Simulation summary

[r2SCAN] cubic RuAl (space group Pm-3m, no. 221), freestanding (110) thin film (t = 1.9 nm), 9 atomic layers, with 7.9 H atoms/nm² adsorbed in an ordered layer on the top face, 300 K, current along [001] (remark: not checked against measurements; a slightly lower magnetic state may exist): ballistic conductance per width = 27.5 G₀/nm, ballistic conductance per cross-sectional area = 1.12 ×10¹⁵ S/m², ratio to the bulk's ballistic conductance per area = 0.885, ratio to the bulk's conductivity (at the same constant relaxation time) = 0.703
[RPBE on rescaled r²SCAN geometries] cubic Ir (space group Fm-3m, no. 225), freestanding (111) thin film (t = 1.11 nm), 5 atomic layers, with 7.8 Cl atoms/nm² adsorbed in an ordered layer on the top face, 300 K, current along [10-1] (remark: not checked against measurements; the adsorbed atoms are so close that they probably repel and overlap): ballistic conductance per width (Fermi level shifted by -0.2 eV) = 20.9 G₀/nm, ballistic conductance per width (Fermi level shifted by -0.1 eV) = 21.3 G₀/nm, ballistic conductance per width (Fermi level shifted by +0.1 eV) = 20.2 G₀/nm, ballistic conductance per width (Fermi level shifted by +0.2 eV) = 20.6 G₀/nm